Simulation summary

- HfO2(-111) (monoclinic, hydroxylated, terminal OH 2.3/nm², bridging OH 2.3/nm²), MoO2Cl2 adsorbed on a full inhibitor layer of butanethiol (bound by BuSH + OH* → C4H9S* + H2O; 3.8 per nm²), 10 Pa gas pressure, 1.31 nm² cell: transition-state theory on ωB97M-V//r²SCAN+rVV10 (remark: not checked against measurements; with estimated vibrations) log10 of the equilibrium fractional coverage by the intact molecule at 400 °C, ignoring reactions -4.8
- Ru(10-10) (clean surface), MoOCl4 adsorbed, 10 Pa gas pressure, 0.92 nm² cell: transition-state theory on optB88-vdW//r²SCAN+rVV10 (remark: not checked against measurements; a bond of the adsorbed molecule is much longer than in the gas; its electronic state is in doubt; r2SCAN+rVV10's magnetism here may be an artefact) log10 of the equilibrium fractional coverage by the intact molecule at 250 °C, ignoring reactions 0.0
- Mo(110) (clean surface), H2 adsorbed on a full inhibitor layer of trimethoxy(phenyl)silane (bound by SiPh(OMe)3 → SiC9H13O3* + ½ H2; 1.3 per nm²), 10 Pa gas pressure, 1.54 nm² cell: transition-state theory on r²SCAN+rVV10 (remark: this method missed its lab check on layers' densities and losses) log10 of the equilibrium fractional coverage by the intact molecule at 250 °C, ignoring reactions -6.3
- W(110) with a (2×1) array of threefold-coordinated O adatoms at a coverage of 0.5 ML, tetrakis(dimethylamido)hafnium adsorbed on a full inhibitor layer of (dimethylamino)trimethylsilane (bound by SiMe3(NMe2) → SiC3H9* + C2H6N*; 1.2 per nm²), 10 Pa gas pressure, 1.70 nm² cell: transition-state theory on rev-vdW-DF2//r²SCAN+rVV10 (remark: not checked against measurements; with estimated vibrations) log10 of the equilibrium fractional coverage by the intact molecule at 250 °C, ignoring reactions -8.8
- bare amorphous Al2O3 substrate, bis(cyclopentadienyl)ruthenium adsorbed, 10 Pa gas pressure, 1.11 nm² cell: transition-state theory on HSE06-D3(BJ)//r²SCAN+rVV10 (remark: not checked against measurements; includes a rearrangement of the surface; one patch of a glass that a learned potential made) log10 of the equilibrium fractional coverage by the intact molecule at 250 °C, ignoring reactions -2.0
- θ-TaN(0001), with a full layer of NH in the places of the next N, bis(ethylcyclopentadienyl)ruthenium adsorbed, 0.89 nm² cell, gas at 10 Pa: transition-state theory on optB88-vdW//r²SCAN+rVV10 (remark: not checked against measurements; a structure isn't fully relaxed; crowded by its periodic images; its electronic state is in doubt) log10 of the equilibrium fractional coverage by the intact molecule at 250 °C, ignoring reactions -2.9
- amorphous SiO2 with 4.1 OH per 100 Å² of surface, SiH2I2 adsorbed on a full inhibitor layer of (dimethylamino)trimethylsilane (bound by SiMe3(NMe2) + H* → SiC3H9* + C2H7N; 2.8 per nm²), 10 Pa gas pressure, 1.45 nm² cell: transition-state theory on r²SCAN+rVV10 (remark: not checked against measurements; one patch of a glass that a learned potential made; the slab has a lower form; with estimated vibrations) log10 of the equilibrium fractional coverage by the intact molecule at 400 °C, ignoring reactions -10.7
- TiN(111) with a complete layer of O on the next layer's N sites and H on every third O, carrying the product of O-H* + MoOCl4 → O-MoOCl3* + HCl, H2 adsorbed, 10 Pa gas pressure, 0.93 nm² cell: transition-state theory on optB88-vdW//r²SCAN+rVV10 (remark: not checked against measurements; the precursor's own reaction is doubtful) log10 of the equilibrium fractional coverage by the intact molecule at 250 °C, ignoring reactions -7.3